First-principles data

CsSb2S4 (P-1), neutral missing S atom (v_S), S-rich regime by r2SCAN+rVV10 → E_form 0.65 eV
Sn2Te5 (C2/m) by r2SCAN+rVV10 → average volume per atom 35.0 Å³/atom
HfZr3O (Pm-3m), (100) surface by DFT (r2SCAN) → specific surface energy 1.64 J/m^2
Y3Sc (P63/mmc) by DFT (r2SCAN) → net spin moment 0.69 μ_B/atom
chalcopyrite CuGaSe2 (I-42d) by r2SCAN+rVV10 → contribution of {001} to the surface area of the equilibrium crystal shape (ECS) 0.0 %
FeMo7S16 (P-6m2) by vdW-DF3-opt2 → computed E_gap 0.00 eV
Cs2HgTe (Fm-3m) by hybrid DFT (HSE06) → computed minimum direct band gap 2.69 eV, computed band gap including spin-orbit coupling 2.21 eV
monoclinic InVO4 (C2/m), (110) surface by the study of adsorption in HSE06+D4 (starting from r2SCAN+rVV10's structures) → CO adsorption energy (HSE06+D4) -0.39 eV